Compound  Symmetry  System  Method  Remark  Result  experiment
MgAs2  Pna2_1  -  DFT-PBEsol  -  static dielectric constant 11.2  -
Zn2Cd2TeS3  Cm  -  DFT-r2SCAN  -  formation energy -0.77 eV/atom  -
Zn2SrF6  C2/m  -2.4% isotropic strain within the (001) plane  DFT-PBEsol  -  lowest optical phonon at the zone centre (negative if imaginary) 73.49 cm⁻¹; mean electronic relative permittivity 2.299; long-wavelength refractive index (mean over directions) 1.516  -
SnCuPd2  I4/mmm  -  TM  -  formation energy -0.48 eV/atom  -
Ti3WN4  Cmm2  -  DFT-PBEsol  -  formation energy -1.42 eV/atom  -
Mo2BGe  P6_3/mmc  -  r²SCAN+SOC  -  density of states within about 0.2 eV of the Fermi level 0.416 states/eV per atom  -
Al2PAs  P3m1  -1.2% isotropic strain within the (0001) plane  PET-OMAD-S (machine-learned potential)  -  lowest optical phonon at the zone centre (negative if imaginary) 77.68 cm⁻¹; mean lattice thermal conductivity at 300 K 42.42 W/(m K); lattice thermal conductivity across the c axis at 300 K 45.55 W/(m K); lattice thermal conductivity along the c axis at 300 K 36.16 W/(m K); mean lattice thermal conductivity at 300 K with a single isotope of each element 42.42 W/(m K)  -
FeB-type manganese monoboride  Pnma  -  TM  -  magnetic moment 0.95 μB/atom  saturation moment per atom 0.96 μB
In9Al3Ru4  P1  -  DFT-r2SCAN  -  mean distance from Al to its 2 nearest neighbours 2.559 Å  -
CsCuTe  P-6m2  -  GW (G₀W₀@PBEsol)  -  calculated smallest direct gap 1.381 eV  -
Cd4BeSeTe4  Imm2  -  DFT-r2SCAN  -  volume 31.1 Å³/atom  -
Ga3InP2Sb2  R3m  -  vdW-DF2  -  formation energy -0.16 eV/atom  -
CoMnLa2Si6  Amm2  -  DFT-HSE06  -  volume 16.8 Å³/atom  -
WTiZr  Imma  -  HISS  -  density of states within about 0.2 eV of the Fermi level 1.174 states/eV per atom  -
ZnMg4S4Te  I-4  -  rSCAN  -  calculated smallest direct gap 3.275 eV  -
CuRhTe4  P2/m  +1.6% axial strain along [100] at fixed cross-section  r²SCAN+D3(BJ)  -  density of states within about 0.2 eV of the Fermi level 0.333 states/eV per atom  -
Sc3AlO6  R3  -  MACE-MPA-0 (machine-learned potential)  -  shear modulus (Hill average) 89.81 GPa; Young's modulus (Hill average) 230.6 GPa; elastic constant C11 320.6 GPa; elastic constant C12 142.5 GPa; elastic constant C13 104.2 GPa; elastic constant C33 270.3 GPa  -
2H-elemental silicon  -  (11-20) biaxial strain, ε∥ = +2%, ε⊥ = 0  DFT-PBEsol  -  lowest optical phonon at the zone centre (negative if imaginary) 102.8 cm⁻¹  -
GaInNa2H4  Amm2  +2.4% axial strain along [001] at fixed cross-section  DFT-r2SCAN  -  calculated band gap 1.14 eV  -
dipalladium silicide (Pd2Si)  P4/nmm  -  DFT-r2SCAN  doubtful  resistivity from phonons at 300 K (in the basal plane) 19.07 μΩ cm  Pd2Si (P-62m): resistivity 18.91 μΩ cm (single crystal, in the basal plane, 293 K)
1T-palladium diselenide  -  at 2 GPa  vdW-DF-C09  -  lowest optical phonon at the zone centre (negative if imaginary) 123.6 cm⁻¹  -
Rb2Ag2TiSe4  C222  -  BEEF-vdW  -  volume 31.0 Å³/atom  -
V4TaZr3Ge4  I4mm  -  rev-vdW-DF2  -  density of states within about 0.4 eV of the Fermi level 0.497 states/eV per atom  -
Al2MgSiO6  R-3  -  DFT-r2SCAN  -  formation energy -3.03 eV/atom  -
AlHgSI  P3m1  -  PET-MAD-S 1.6+D3(BJ) (machine-learned potential)  -  shear modulus (Hill average) 11.73 GPa; Young's modulus (Hill average) 30.19 GPa; elastic constant C11 70.86 GPa; elastic constant C12 22.95 GPa; elastic constant C13 6.65 GPa; elastic constant C33 27.36 GPa  -
GaAl2Sb3  P3m1  at 6 GPa  DFT-r2SCAN  -  volume 26.8 Å³/atom  -
Hf2LaKO6  C2/m  -  DD-r²SCANH+SOC  -  calculated band gap 6.68 eV  -
BiCa2Br  R-3m  ε_[0001] = -1%, uniaxial  PET-OMat-S (machine-learned potential)  -  volume 33.6 Å³/atom  -
Be3CdSeTe3  Amm2  -  PET-OMat-S+D3(BJ) (machine-learned potential)  -  volume 23.4 Å³/atom  -
Ag3CaGe  P4mm  -  DFT-r2SCAN  -  resistivity from phonons at 300 K (in the basal plane) 28.04 μΩ cm; resistivity from phonons at 300 K (along c) 25.13 μΩ cm; electron-phonon coupling constant λ 0.596; electrons' mean free path at 300 K 5.715 nm  -
CaHgNi4  F-43m  -  DFT-PBEsol  -  formation energy -0.14 eV/atom  -
ScNb2Ru3  P4/mmm  -  DFT (LDA)  doubtful  density of states within about 0.2 eV of the Fermi level 0.728 states/eV per atom  -